Calculated properties

rMS-RPBEl gives tetragonal La$_3$Zn$_2$Ga intermetallic (space group P4/mmm) (-1.5% biaxial strain in the (100) plane) a near-Fermi-level density of states (DOS, window half-width ≈ 0.2 eV) of 1.066 states/eV per atom.
r2SCAN+SOC predicts that ZrVW2N2 (space group Amm2) has a near-Fermi-level density of states (DOS, window half-width ≈ 0.2 eV) of 0.556 states/eV per atom.
LDA gives orthorhombic HfLuB$_4$ (hafnium lutetium boride) (space group Pmmm) (on the lattice of HfZrB4) a near-Fermi-level density of states (DOS, window half-width ≈ 0.2 eV) of 0.186 states/eV per atom.
HSE06 predicts that L12 AlPt$_3$ (-3.6% biaxial strain in the (001) plane) has a near-Fermi-level density of states (DOS, window half-width ≈ 0.2 eV) of 0.539 states/eV per atom, an avg. Fermi velocity v$_F$ of 4.531 10⁵ m/s, a strain energy of 48.73 meV/atom and a ⟨σ$_∥$⟩ (tension positive) of -16.06 GPa.
LDA predicts that orthorhombic Sc$_2$AgZn intermetallic (space group Cmcm) has a near-Fermi-level density of states (DOS, window half-width ≈ 0.2 eV) of 0.693 states/eV per atom.
MVS gives orthorhombic Fe$_4$PtNi intermetallic (space group Cmmm) a near-Fermi-level density of states (DOS, window half-width ≈ 0.2 eV) of 0.850 states/eV per atom, a spin polarization around the Fermi energy of -68.52 % and a highest spin magnetic moment among all atomic sites of 2.946 Bohr magnetons.
HSE06 predicts that tetragonal Mg$_2$ScPd$_3$ intermetallic (space group P4/mmm) (-1.5% uniaxial strain along [110]) has a near-Fermi-level density of states (DOS, window half-width ≈ 0.2 eV) of 0.281 states/eV per atom and a stress along the uniaxial loading direction (positive for tension) of -2.442 GPa.
LDA (VWN) gives hexagonal NbB$_4$ (niobium boride) (space group P6$_3$/mmc) a near-Fermi-level density of states (DOS, window half-width ≈ 0.2 eV) of 0.308 states/eV per atom.
PBEsol predicts that orthorhombic Pd$_3$HgO$_6$ (palladium mercury oxide) (space group Cmmm) has a near-Fermi-level density of states (DOS, window half-width ≈ 0.2 eV) of 0.203 states/eV per atom, an isotropic shear modulus μ (Hill approximation) of 61.27 GPa, a Hill-averaged Young's modulus of 166.3 GPa, a Poisson's ratio (Hill) of 0.357, a longitudinal wave velocity of the polycrystalline aggregate of 5.586 km/s and an isotropic aggregate V$_S$ of 2.631 km/s.
r2SCAN gives AlB2-type CaSi$_2$ (space group P6/mmm) (at 10 GPa) a near-Fermi-level density of states (DOS, window half-width ≈ 0.2 eV) of 0.442 states/eV per atom and an avg. Fermi velocity v$_F$ of 6.481 10⁵ m/s.
mBEEF predicts that cubic TiAg$_3$Se$_4$ (titanium silver selenide) (space group P$\bar{4}$3m) has a near-Fermi-level density of states (DOS, window half-width ≈ 0.2 eV) of 0.639 states/eV per atom.
WC predicts that orthorhombic ScMo$_5$ intermetallic (space group Cmmm) has a near-Fermi-level density of states (DOS, window half-width ≈ 0.2 eV) of 0.586 states/eV per atom.
AM05 gives WAl (space group P4/mmm) a near-Fermi-level density of states (DOS, window half-width ≈ 0.2 eV) of 0.550 states/eV per atom and an avg. Fermi velocity v$_F$ of 7.691 10⁵ m/s.
LDA predicts that TiIrRhPt (space group Pmmm) has a near-Fermi-level density of states (DOS, window half-width ≈ 0.2 eV) of 0.503 states/eV per atom and an avg. Fermi velocity v$_F$ of 5.261 10⁵ m/s.
SOGGA gives orthorhombic NiZnGa intermetallic (space group Imma) a near-Fermi-level density of states (DOS, window half-width ≈ 0.2 eV) of 0.360 states/eV per atom.
r2SCAN gives Ti2TaSi6 (space group C222) a near-Fermi-level density of states (DOS, window half-width ≈ 0.2 eV) of 0.277 states/eV per atom.
rev-vdW-DF2 gives Sr3ZnAl3Si2 (space group P-62m) (remark: doubtful) a near-Fermi-level density of states (DOS, window half-width ≈ 0.2 eV) of 0.415 states/eV per atom.
r2SCAN+SOC predicts that LaNi2As2 (space group P-3m1) (on the lattice of SrNi2As2) has a near-Fermi-level density of states (DOS, window half-width ≈ 0.2 eV) of 0.663 states/eV per atom.
PBEsol gives orthorhombic Al$_2$InNAs$_2$ (space group Imm2) a near-Fermi-level density of states (DOS, window half-width ≈ 0.2 eV) of 0.015 states/eV per atom.
HSE06 gives hexagonal Ti$_5$In intermetallic (space group P$\bar{6}$2m) (+1% biaxial strain in the (0001) plane, other dimensions held) a near-Fermi-level density of states (DOS, window half-width ≈ 0.2 eV) of 0.570 states/eV per atom, a strain energy of 3.284 meV/atom and a ⟨σ$_∥$⟩ (tension positive) of 2.882 GPa.
optB88-vdW predicts that CsCl-type RuV (+4.5% uniaxial strain along [111]) has a near-Fermi-level density of states (DOS, window half-width ≈ 0.2 eV) of 1.800 states/eV per atom, an avg. Fermi velocity v$_F$ of 2.835 10⁵ m/s, a strain energy of 19.12 meV/atom and a stress along the uniaxial loading direction (positive for tension) of 9.338 GPa.
r2SCAN+SOC gives PtAu (space group P-3m1) a near-Fermi-level density of states (DOS, window half-width ≈ 0.2 eV) of 0.774 states/eV per atom and an avg. Fermi velocity v$_F$ of 4.668 10⁵ m/s.
LDA gives NbCu (space group P4/mmm) a near-Fermi-level density of states (DOS, window half-width ≈ 0.2 eV) of 0.832 states/eV per atom and an avg. Fermi velocity v$_F$ of 5.226 10⁵ m/s.
r2SCAN-L gives Ti₆IrBi (space group Pm-3) ((001) in-plane biaxial strain of +1%) a near-Fermi-level density of states (DOS, window half-width ≈ 0.2 eV) of 1.085 states/eV per atom.